DFT results

rVV10 run on CoC4N2H8O4 (space group C2/m), sheet, 1 layer finished: electron affinity = 4.27 eV
HSE12s run on (101)-oriented tetragonal YNbO4 surface, t_film = 14.0 Å finished: electron affinity = 1.23 eV
OFR2 run on (001)-oriented Ir1 O4 Ta1 surface (space group C2/m, monoclinic), t_film = 12.7 Å finished: electron affinity = 3.88 eV
DFT-r2SCAN run on F2 O2 U1, sheet finished: electron affinity = 6.41 eV
rev-vdW-DF2 run on (010)-oriented F6 Lu1 Rb3 surface (space group C2/m, monoclinic), t_film = 9.9 Å finished: electron affinity = 2.43 eV
r²SCAN+rVV10 run on (100)-oriented Al1 Bi1 O6 Sr2 surface (space group I4/m, tetragonal), t_film = 8.3 Å finished: electron affinity = 5.51 eV
DFT (LDA) run on (010)-oriented Pb4 S3 Se1 surface (space group P2_1/m, monoclinic), t_film = 6.3 Å finished: electron affinity = 4.15 eV
r²SCAN+D3(BJ) run on H1 Nb1 Po2 (space group R3m, rhombohedral), sheet, thickness of 3 layers finished: electron affinity = 3.58 eV
DFT-HSE06 run on (100)-oriented Br1 Cl6 Cs2 Cu1 surface (space group I4/mmm, tetragonal), t_film = 11.2 Å finished: electron affinity = 5.86 eV
DFT-PBEsol run on Ba2HgAsSb (space group P21/m), (100) surface, 15.3 Å film finished: electron affinity = 2.84 eV
PBEsol+D3 run on In5P2As2Sb (space group Cm), (010) surface, 4.3 Å film finished: electron affinity = 3.40 eV
DFT-HSE06 run on (100)-oriented Cl5 Cs2 Mo1 O1 surface (space group I4mm, tetragonal), t_film = 3.6 Å finished: electron affinity = 3.70 eV
r²SCAN+D3(BJ)-ATM run on (001)-oriented Cu1 S2 Y1 surface (space group P2_12_12_1, orthorhombic), t_film = 6.2 Å finished: electron affinity = 3.90 eV
DFT-r2SCAN run on (11-20)-oriented Ca2 Lu1 O6 Sb1 surface (space group R-3, rhombohedral), t_film = 11.4 Å finished: electron affinity = 3.08 eV
HSE12s run on In2B2PAs3 (space group Cm), (010) surface, 9.3 Å film finished: electron affinity = 3.81 eV
DFT-r2SCAN run on (010)-oriented Ba1 F4 Mg1 surface (space group Cmc2_1, orthorhombic), t_film = 21.9 Å finished: electron affinity = 0.89 eV
r²SCAN+rVV10 run on (11-20)-oriented Fe1 La2 O6 Pd1 surface (space group R-3, rhombohedral), t_film = 5.6 Å (remark: not the ground state) finished: electron affinity = 5.03 eV
BLYP run on Si1 Te2, sheet finished: electron affinity = 3.45 eV
DFT-PBEsol run on (11-20)-oriented Cs4 Cu1 Rb1 Sb2 surface (space group R-3m, rhombohedral), t_film = 12.7 Å finished: electron affinity = 1.70 eV
DFT-r2SCAN run on Br1 H1 S1 Tl2, (100) film, thickness ≈ 12 Å, indices referred to the ordered cell, In substituted for the outermost Tl finished: electron affinity = 2.97 eV
GAM run on BaTiO3 (space group C2/m), (001) surface, 12.1 Å film finished: electron affinity = 2.44 eV [experimental value: BaTiO3 (phase not stated): electron affinity 3.82 eV (conduction band minimum relative to vacuum)]
WC run on (010)-oriented Ba2 Br2 Hg1 O2 surface (space group C2/m, monoclinic), t_film = 10.6 Å finished: electron affinity = 2.00 eV
TM run on (11-20)-oriented Na1 S2 Sc1 surface (space group R-3m, rhombohedral), t_film = 7.4 Å finished: electron affinity = 3.04 eV
DFT-HSE06 run on CaZnSi (space group P63/mmc), (11-20) surface, 10.4 Å film (remark: doubtful: this k-mesh is coarse for a metal) finished: electron affinity = 3.52 eV